{"formula": "TaTi2Ru", "sg": "P4/mmm", "xc": "DFT (PBEsol)", "remark": "without LO-TO splitting", "highest Γ-point phonon frequency [1/cm]": 308}
{"formula": "rocksalt tin(II) selenide", "sg": "Fm-3m", "case": "uniaxial strain ∥ [110]: -1.2%", "xc": "DFT-LDA", "remark": "doubtful; without LO-TO splitting", "highest Γ-point phonon frequency [1/cm]": 52}
{"formula": "B2Al4N3As3", "sg": "P3m1", "xc": "DFT (r2SCAN)", "remark": "without LO-TO splitting", "highest Γ-point phonon frequency [1/cm]": 1054}
{"formula": "KNaZn2Bi2", "sg": "P4mm", "xc": "PET-MAD-S 1.6 (machine-learned potential)", "remark": "without LO-TO splitting", "highest Γ-point phonon frequency [1/cm]": 164}
{"formula": "AlMg3", "sg": "Fm-3m", "xc": "DFT (PBEsol)", "remark": "without LO-TO splitting", "highest Γ-point phonon frequency [1/cm]": 255}
{"formula": "Zr2TiCu", "sg": "P4/mmm", "xc": "DFT (r2SCAN)", "remark": "without LO-TO splitting", "highest Γ-point phonon frequency [1/cm]": 236}
{"formula": "Zn4HgTe5", "sg": "R3m", "case": "under an applied pressure of 1.5 GPa", "xc": "Stillinger-Weber (force field)", "remark": "without LO-TO splitting", "highest Γ-point phonon frequency [1/cm]": 283}
{"formula": "CdAg2GeSe3Te", "sg": "Cm", "case": "+1.6% (010) biaxial strain, out-of-plane dimension fixed", "xc": "DFT (r2SCAN)", "remark": "without LO-TO splitting", "highest Γ-point phonon frequency [1/cm]": 251}
{"formula": "Ag2SrSe2", "sg": "P-3m1", "xc": "DFT (PBEsol)", "remark": "without LO-TO splitting", "highest Γ-point phonon frequency [1/cm]": 167}
{"formula": "Al2Cu2SSe3", "sg": "C2", "xc": "rVV10+U", "remark": "without LO-TO splitting", "highest Γ-point phonon frequency [1/cm]": 390}
{"formula": "K3Cs5S2Se2", "sg": "Cm", "xc": "DFT (PBEsol)", "remark": "without LO-TO splitting", "highest Γ-point phonon frequency [1/cm]": 173}
{"formula": "TaZn7", "sg": "Fm-3m", "xc": "DFT (PBEsol)", "remark": "without LO-TO splitting", "highest Γ-point phonon frequency [1/cm]": 221}
{"formula": "CsCl3", "sg": "R-3m", "xc": "hybrid DFT (HSE06)", "remark": "without LO-TO splitting", "highest Γ-point phonon frequency [1/cm]": 281}
{"formula": "AlMg2Zn3Y3La3", "sg": "Imm2", "xc": "DFT (PBEsol)", "remark": "without LO-TO splitting", "highest Γ-point phonon frequency [1/cm]": 232}
{"formula": "CuAuZnSiSe4", "sg": "I-4", "xc": "PET-MAD-S 1.6 (machine-learned potential)", "remark": "without LO-TO splitting", "highest Γ-point phonon frequency [1/cm]": 369}
{"formula": "CuCs5O2Te", "sg": "P4/mmm", "case": "under an applied pressure of 0.5 GPa", "xc": "DFT (PBEsol)", "remark": "without LO-TO splitting", "highest Γ-point phonon frequency [1/cm]": 617}